Mg2RuGa6 (P-3m1, no. 164) / DFT (r2SCAN) / colour parameter L* 80 / a* coordinate in CIELAB color space 1 / CIELAB b* -4 / metric chroma C*ab 4
Ti6Ga2N (P4/mmm, no. 123) / DFT (r2SCAN) / calculated band gap 0.00 eV
TaRh2Ir (P4/mmm, no. 123) / DFT (r2SCAN) / reflectivity at 450 nm 60 % / reflectivity at 550 nm 63 % / reflectivity at 633 nm 56 % / reflectivity at 650 nm 55 %
ordered Mg0.5Zn0.5S (P3m1, no. 156) / DFT (r2SCAN) / density-of-states mass of conduction electrons 0.23 m_0 / 300 K effective density of conduction-band states NC 2.8e+18 cm^-3 / energy separation between the two lowest conduction bands 1.77 eV / hole effective mass 1.4 m_0 / mdh* 2.4 m_0 / VB effective density of states at 300 K 9.4e+19 cm^-3
Ca2CoWO6 (R3, no. 146) / r2SCAN+U / mean atoms-in-molecules (AIM) basin volume for Ca 11.8 Å^3 / mean atoms-in-molecules (AIM) basin volume for Co 8.9 Å^3 / mean atoms-in-molecules (AIM) basin volume for W 8.4 Å^3 / mean atoms-in-molecules (AIM) basin volume for O 12.9 Å^3
Sr6Te3Se2S (C2/m, no. 12) / r2SCAN+rVV10 / E(VB) − E(VB−1) 0.00 eV
CuPd2Te4 (C2/m, no. 12) / DFT (r2SCAN) / Drude plasma energy ħΩ_p 5.06 eV / rms electron group velocity at EF 6.28 ×10⁵ m/s / product of electrical resistivity ρ and carrier mean free path λ 13.0 ×10⁻¹⁶ Ω m² / smallest principal plasma frequency 4.78 eV / ωp,max 5.42 eV / ρ0λ along the best axis 11.5 ×10⁻¹⁶ Ω m²
Rb3TlF6 (I4/mmm) / DFT (r2SCAN) / effective hole mass parallel to the ab plane 0.97 m_0